Computed values

| crystal | symmetry | case | method | electron work function [eV] |
|---|---|---|---|---|
| indium bismuth selenide In<sub>3</sub>BiSe | P2<sub>1</sub>/m, #11 | (100) facet, t<sub>film</sub> = 19.5 Å | DFT (PBEsol) | 4.46 |
| RbCuCl3 | I4/mcm | (100) surface, 3.5 Å film | DFT (PBEsol) | 5.96 |